Calculated properties

crystal  space group  system  theory  remark  result  observed
Ag$_4$Zn$_5$ (100) surface  #139  16.5 Å film  PBEsol  -  surface energy γ 1.20 J/m^2  -
Ti$_4$ZnGa$_{11}$  #99  -  PBEsol  -  near-Fermi-level density of states (DOS, window half-width ≈ 0.4 eV) 0.311 states/eV per atom  -
K$_2$ThSnSe$_4$  #10  neutral Th-site vacancy (V$_\text{Th}$), 32-atom cell, from the pure elements  HSE06  doubtful: it includes the strain energy of another functional's geometry  formation energy E$_f$ 7.06 eV  -
LaRhNiSnAs  P4/nmm  -  r2SCAN  -  near-Fermi-level density of states (DOS, window half-width ≈ 0.2 eV) 0.569 states/eV per atom  -
L21 HfNi$_2$Al (110) surface  -  8.5 Å film  HSE06  -  theoretical band gap 0.00 eV  bulk HfNi2Al (Heusler, Fm-3m): band gap 0 eV (a metal, no gap)
HfAuIn  Cmcm  -  PBEsol  without LO-TO splitting  highest-frequency Γ mode without LO–TO splitting 166 1/cm  -
Ru$_2$Ge$_3$  #116  Ag substitutional on Ru (Ag$_\text{Ru}$) (site 1 of 3), 1 in 16  PBEsol  -  energy of substitution 3.22 eV  -
Ti5Pt3Ni2Ge5  C2  Ga substituting for Ge (site 1 of 3), 1 in 10  PBEsol  -  energy of substitution 0.76 eV  -
ScFe4Al8  I4/mmm  Ru substituting for Fe, 1 in 8  GAM  -  near-Fermi-level density of states (DOS, window half-width ≈ 0.4 eV) 0.558 states/eV per atom; spin polarization near the Fermi level -34.64 %; total spin moment per cell 12.24 μ_B; highest spin magnetic moment among all atomic sites 2.020 μ_B  -
TaNbCo$_5$Ni  #123  Cu substitutional on Co (Cu$_\text{Co}$) (next to 8 Co and 4 Nb), 1 in 20  r2SCAN  -  a 3.644 Å; length of lattice vector c 7.164 Å; average nearest-neighbor distance at the 12-coordinate dopant site 2.586 Å  -
Y$_6$Al$_2$N (111) surface  #225  5.5 Å film  r2SCAN  -  surface energy γ 1.10 J/m^2  -
CaAgCuSi$_2$ (100) surface  #119  8.2 Å film  r²SCAN+rVV10+SOC  -  near-Fermi-level density of states (DOS, window half-width ≈ 0.2 eV) 0.324 states/eV per atom  -
Mg2Au9Zn  P4/mmm  neutral B interstitial, 24-atom cell, from the pure elements  r²SCAN+SOC  -  formation energy E$_f$ 1.92 eV  -
Pb7SnSe3Te5  P1  In substituting for Pb (site 2 of 7), 1 in 14  HSE06  doubtful: it includes the strain energy of another functional's geometry  energy of substitution 0.63 eV  -
VMnGa  #107  neutral vanadium-site vacancy (v$_\text{V}$), 27-atom cell  mBEEF  -  near-Fermi-level density of states (DOS, window half-width ≈ 0.4 eV) 0.677 states/eV per atom  -
Lu2SiO5  P21/c  Ni substituting for Si, 1 in 4  PBEsol  -  total spin moment per cell 2 μ_B; highest spin magnetic moment among all atomic sites 1.053 μ_B  -
Sr$_3$MgIn (001) surface  #63  11.5 Å film  PBEsol  -  surface energy γ 0.52 J/m^2  -
Ti3FeIr2  P4/mmm  (101) surface, 11.2 Å film  BLYP  -  work function φ 2.73 eV  -
Hf$_2$SnSb$_3$  #115  neutral Sn-site vacancy (V$_\text{Sn}$), 24-atom cell  r2SCAN  -  near-Fermi-level density of states (DOS, window half-width ≈ 0.4 eV) 0.340 states/eV per atom  -
HfPdSi  P31m  neutral Pd-on-Si antisite (next to 3 Hf and 6 Pd), 27-atom cell  WC  doubtful: the average over energy may be far from the value at the Fermi level itself, and can even change the other way  near-Fermi-level density of states (DOS, window half-width ≈ 0.4 eV) 0.455 states/eV per atom  -
In$_3$AlPSb$_3$  #25  neutral P interstitial (P$_\text{i}$), 32-atom cell, from the pure elements  PBEsol  doubtful  formation energy E$_f$ 1.62 eV  -
Ag$_7$In$_3$ (100) surface  #12  7.3 Å film  PBEsol  -  theoretical band gap 0.00 eV  -
beta-CsBiS2  P21/c  neutral S vacancy (6-fold site), 32-atom cell, from the pure elements  MS0  doubtful: it includes the strain energy of another functional's geometry  formation energy E$_f$ 1.64 eV  -
LaZnIn  #186  -  optB88-vdW  -  near-Fermi-level density of states (DOS, window half-width ≈ 0.4 eV) 0.367 states/eV per atom  -
MgLa$_2$GeO$_6$  #148  In substitutional on Mg (In$_\text{Mg}$), 1 in 4  r2SCAN  -  theoretical maximum bandgap in the neighbourhood of the Fermi energy 4.333 eV; theoretical E$_{LUMO}$ − E$_{HOMO}$ 0.000 eV  -
CuAl2Ru2  P4/m  -  optB88-vdW  -  near-Fermi-level density of states (DOS, window half-width ≈ 0.4 eV) 0.638 states/eV per atom  -
HfNiPdSn  F-43m  -  rev-vdW-DF2  doubtful: it includes the strain energy of another functional's geometry  HfPd$_2$Sn–HfNi$_2$Sn mixing energy (Fm$\bar{3}$m endmembers as reference) 33.22 meV per atom  -
RbAg$_3$CdC$_6$N$_6$  #149  neutral C-site vacancy (V$_\text{C}$), 34-atom cell  r2SCAN  -  average nearest-neighbor outward relaxation at the defect site -0.518 Å; max. displacement of host atoms 0.657 Å  -
MgPdO$_3$  #148  -  PBEsol  -  CBM effective mass 1.99 m_e  -
SnGeS$_2$Se$_2$  #16  -  LDA  doubtful: it includes the strain energy of another functional's geometry  formation enthalpy -0.23 eV/atom  -
WSn$_3$S$_5$Se$_3$  #8  P substitutional on S (P$_\text{S}$) (site 1 of 3), 1 in 10  PET-OMat-S (machine-learned potential)  -  energy of substitution 1.39 eV  -
Mg$_2$CdSe$_3$  #9  P substitutional on Se (P$_\text{Se}$) (site 2 of 3), 1 in 18  r²SCAN+rVV10  doubtful: it includes the strain energy of another functional's geometry  energy of substitution 2.98 eV  -